Calculated properties

amorphous InGaZnO4, In atom (bonded to 5 O; 2.50 Å from the defect) at interstitial H (charge +1; as a hydroxyl; nearest metals In at 2.5 Å, Ga at 2.5 Å, Zn at 2.5 Å, In at 2.5 Å and In at 3.0 Å); LAK on r²SCAN geometries (remark: such values missed their lab check, which had only other elements; a learned potential made the glass; the sign means little, as η is near 1); quadrupole coupling C_Q of ¹¹⁵In -306 MHz
α-cristobalite SiO2(101) slab with single (Q3) silanols at a coverage of 4.9 nm⁻², C atom (in C8H19MoN2O; bonded to 3 H and C; one of 6 alike) of the adsorbed product of the step O-Mo(NtBu)2(NMe2)* + H2O → O-Mo(NtBu)2(OH)* + HNMe2 (earlier: Mo(NtBu)2(NMe2)2 binds at O-H and loses NMe2 as HNMe2), at a coverage of 0.61/nm²; HSE06 ΔSCF on r²SCAN+rVV10 geometries (remark: its lab check passed, but had no case like this; the product may have lower forms); core-level C 1s binding energy (from the vacuum level of the adsorbate-free surface, calibrated to one measured line) 290.16 eV